According to PBEsol, a (100)-oriented surface of orthorhombic YMn2GeC [No. 63] (3.7 Å thick film) has a density of states within about 0.2 eV of the Fermi level of 0.900 states/eV per atom, a spin polarisation near the Fermi level of 0.72 % and a largest spin moment on one atom of 1.457 μB.

At the PBE level, orthorhombic SnGeSi14 [No. 38] shows a formation energy of 0.0 eV/atom.

According to MACE-MPA-0 (machine-learned potential), a neutral O vacancy (V_O) (next to 2 Hf) in tetragonal Ba2ZrHfO6 [No. 123] (30-atom host supercell, chemical potentials taken from the elemental phases) has a formation energy of 6.4 eV.

According to PET-OMAD-S (machine-learned potential), orthorhombic TiTaSi4 [No. 22] has a volume of 14 Å³/atom.

According to revPBE, a two-dimensional (2D) nanosheet of 1T-HfSe2 [No. 164] (3 layers thick) has an electron affinity of 5.0 eV.

According to PBEsol, orthorhombic BaSrTiSnO6 [No. 47] has a mean distance from Sr to its 12 nearest neighbours of 2.824 Å.

At the PET-MAD-S 1.6 (machine-learned potential) level, rhombohedral NbSiC2 [No. 160] shows a lowest optical phonon at the zone centre (negative if imaginary) of 176.0 cm⁻¹.

According to PBE, a two-dimensional (2D) nanosheet of Cr2I2ClBr3 (remark: doubtful) has an electron effective mass of 3.95 m_e.

At the PBEsol level, Si substituting for Al in Ti4AlC2As [P-6m2] (1 in 4) shows a density of states within about 0.4 eV of the Fermi level of 0.468 states/eV per atom.

According to PBEsol, monoclinic Ta2Nb3WC6 [No. 12] has a lattice constant a of 10.38 Å, a lattice constant b of 3.126 Å, a lattice constant c of 8.854 Å, a density of 11.45 g/cm³, a mean distance to the nearest neighbour of 2.201 Å and a β of the conventional cell of 115.2 °.

At the PBEsol level, a neutral S vacancy (V_S) (next to 1 Nb and 2 W) in a sheet of NbWS4 (supercell of 36 atoms) shows a work function of 5.7 eV.

According to r²SCAN, a (11-20)-oriented surface of trigonal Cd2AsCl [No. 156] (4.4 Å thick film) (remark: doubtful: it includes the strain energy of another functional's geometry) has a surface energy of 0.2 J/m2.

According to SevenNet-l3i5 (machine-learned potential), the (0001) surface of InGaO3 [R-3] (14.3 Å film) has a surface energy of 1.0 J/m2.

According to r2SCAN+rVV10, a neutral N interstitial in MnS [I-4m2] (32-atom cell) has a net spin moment of the cell of 1 μB and a largest spin moment on one atom of 4.126 μB.

At the PET-OMAD-S (machine-learned potential) level, orthorhombic MgCdAl2In2S8 [No. 44] shows a bulk modulus of 74 GPa.

At the PBE level, tetragonal SiGeC2 [No. 115] shows an elastic Debye temperature of 876.5 K.